First-principles data

Ba1 Br4 Ca1 (#13) / r2SCAN+rVV10 / conduction-band effective mass 0.46 mₑ
C8H20BiCuI5N (P-1) / r2SCAN+rVV10 / conduction-band effective mass 2.60 mₑ
Br4 Mg1 Sr1 (#10) / r2SCAN+rVV10 / conduction-band effective mass 0.39 mₑ
Li4GeRuO6 (C2) / DFT-r2SCAN / conduction-band effective mass 3.60 mₑ
Cs1 Na2 O4 Ta1 (#121) / DFT-r2SCAN / conduction-band effective mass 0.55 mₑ
Bi1 Cu2 O4 (#88) / DFT-r2SCAN / conduction-band effective mass 1.40 mₑ
C8H7NO2S (#14) / r2SCAN+rVV10 / conduction-band effective mass 4.20 mₑ
C20H14CuO10 (#2) / r2SCAN+rVV10 / conduction-band effective mass 12.00 mₑ
K3 Np2 Pu1 Te6 (#12) / r2SCAN+rVV10 / conduction-band effective mass 6.40 mₑ
In2CrSnCl6 (P-1) / r2SCAN+U+rVV10 / conduction-band effective mass 3.80 mₑ
Na2TlGaF6 (R3) / DFT-r2SCAN / conduction-band effective mass 0.83 mₑ
Hg1 K1 Sn1 Te4 Tl1 (#23) / r2SCAN+rVV10 / conduction-band effective mass 0.26 mₑ
H1 I1 Na2 O4 (#31) / DFT-r2SCAN / conduction-band effective mass 1.50 mₑ
In2CrSbO8 (Cmmm) / r2SCAN+U / conduction-band effective mass 2.90 mₑ
Ca2PbF8 (C2/m) / DFT-r2SCAN / conduction-band effective mass 1.00 mₑ
pyrite-type platinum diphosphide / DFT-r2SCAN / conduction-band effective mass 0.47 mₑ
Ba3LaIrO6 (R-3c) / DFT-r2SCAN / conduction-band effective mass 1.00 mₑ
Ag2BiF5 (Pnma) / DFT-r2SCAN / conduction-band effective mass 1.80 mₑ
Mn6O5F7 (P1) / r2SCAN+U / conduction-band effective mass 3.80 mₑ
Ce1 Ge1 S4 Tl2 (#10) / r2SCAN+rVV10 / conduction-band effective mass 16.00 mₑ
Y2S3 (R-3c) / r2SCAN+rVV10 / conduction-band effective mass 1.00 mₑ
La1 O6 Ta1 Ti1 (#33) / DFT-r2SCAN / conduction-band effective mass 2.20 mₑ
AgRuCl6 (R-3) / DFT-r2SCAN / conduction-band effective mass 1.90 mₑ
Ba1 La7 Mg5 Nb3 O24 (#8) / DFT-r2SCAN / conduction-band effective mass 3.10 mₑ